YLuTa2O8 (#3) by DFT (PBEsol) (remark: doubtful: it includes the strain energy of another functional's geometry) => energy of mixing from YTaO4 and LuTaO4 in the P2/c structure 0.202 meV/atom